First-principles data

1. MnNiSi (P-62m): DFT (r2SCAN) DOS at E_F 0.24 per eV per atom
2. Sr2ErReO6 (Fm-3m): DFT (r2SCAN) DOS at E_F 0.33 per eV per atom
3. YbMgF4 (C2/c): DFT (r2SCAN) DOS at E_F 0.25 per eV per atom
4. Mg17RhZn11 (Cm): DFT (r2SCAN) DOS at E_F 0.28 per eV per atom